Computed values

Task: estimate the r²SCAN+rVV10 result for tetragonal HgCdTe2(100) [zincblende (110)] on a tetragonal CdSiAs2(110) substrate.
Answer: work of separation 0.53 J/m², shortest distance across 2.43 Å and interface dipole -0.22 eV

Task: estimate the r²SCAN+rVV10 result for cubic InSb(110) on an orthorhombic GeAsSe(001) substrate.
Answer: work of separation 0.18 J/m², shortest distance across 3.45 Å and interface dipole -0.06 eV

Q: What does r²SCAN+rVV10 give for Pmc21 AlGaN2(100) [wurtzite (11-20)] on Fm-3m HfO2(110)?
A: The work of separation is 2.10 J/m², the shortest distance across is 1.78 Å and the interface dipole is 1.66 eV.

Task: estimate the r²SCAN+rVV10 result for tetragonal AlGaAs2(100) [zincblende (110)] on a cubic SiGe(110) substrate.
Answer: work of separation 2.40 J/m², shortest distance across 2.38 Å and interface dipole -0.45 eV

Q: What does r²SCAN+rVV10 give for orthorhombic PdS2(001) on a rhombohedral SrCN2(01-12) substrate?
A: The work of separation is 0.37 J/m², the shortest distance across is 2.87 Å and the interface dipole is 0.43 eV.

Task: estimate the r²SCAN+rVV10 result for monoclinic NbAs2(001) on a tetragonal ZnGeAs2(110) substrate (remark: this method failed a lab check: work of separation).
Answer: work of separation 2.12 J/m²

Q: What does r²SCAN+rVV10 give for P6/mmm TaB2(0001) on P-4m2 Ga2AsP(100) [zincblende (110)] (remark: this method failed a lab check: work of separation)?
A: The work of separation is 3.30 J/m².

Q: What does r²SCAN+rVV10 give for triclinic Fe3Al2Si3(001) on a rhombohedral ZnPdF6(12-32) substrate?
A: The work of separation is 5.13 J/m², the shortest distance across is 1.67 Å and the interface dipole is -3.50 eV.